First-principles data

## La5Ag4Sn in P4/mmm
r²SCAN results
magnetic polarization J: 0.028 T
P(EF): 15 %

## RbBe₄P₃ in #123
r²SCAN results
unsigned quadrupole coupling constant (QCC) of Be: 0.586 MHz
highest nuclear quadrupole resonance frequency of beryllium: 0.308 MHz

## NaPtAtO₆ in #149
r²SCAN results
VB1–VB2 splitting: 0.03 eV

## C₃₆H₁₆N₄O₂ in #2
r2SCAN+SOC results
spin splitting of the valence band: 0.00 meV
spin-splitting parameter α of the valence band: 0.00 eV Å
CB spin splitting: 0.00 meV
SOC-induced spin-splitting parameter α (conduction band): 0.00 eV Å

## YCoP in P-6m2
r²SCAN results
mean atomic volume: 17.0 A^3/atom

## Ti₄GeN₂ in #63
r²SCAN results
remark: metallic, and in good metals electrons carry most of the heat
κe (Wiedemann–Franz, 300 K): 17 W/(m·K)
K/μ: 1.76
compressional wave velocity: 7.93 km s⁻¹
transverse speed of sound: 4.51 km s⁻¹
Debye velocity: 5.01 km s⁻¹
θD: 646 K
lower limit of lattice thermal conductivity: 1.8 W/(m·K)

## KCe(SO₄)₂ in #2
r2SCAN+U shifted to the HSE06 gap results
E_onset (direct absorption, α = 1/μm): 6.89 eV
theoretical onset energy in excess of the band gap Eg: 2.08 eV
E_onset (direct absorption, α = 10/μm): 7.90 eV
direct absorption coefficient at 589 nm: 0.00 per μm
ideal solar cell efficiency η (thickness L = 0.5 μm, direct absorption): 0.0 %

## CuCo(SO₄)₂ in #14
r2SCAN+U results
electron effective mass m*: 10.00 m0